Computed values

compound, space group, system, method, remark, isotropic ⁶⁹Ga hyperfine coupling a [MHz], axial ⁶⁹Ga hyperfine coupling b (A∥ = a + 2b) [MHz]
wurtzite GaN, P63mc, "Mn on Ga's site next to Sc on Ga's site, charge +1, spin 3/2, about Cs symmetry, nucleus: Ga with 4 N at 1.92 to 1.97 Å, 3.24 Å from the atom with the most spin, mean of 2 alike", DD-PBE0 on HSE06 geometries, the isotropic part lacks core polarization, 19.3, 1.72
monoclinic gallium oxide, -, "Li-Zr pair (LiGa–ZrGa), charge +1, spin 1, on the Ga site with 4 O at a mean 1.84 Å and the Ga site with 6 O at a mean 2.00 Å, about C1 symmetry, nucleus: Ga with 6 O at 1.92 to 2.09 Å, 2.02 Å from the atom with the most spin", DD-PBE0 on HSE06 geometries, the isotropic part lacks core polarization, -31.7, -0.31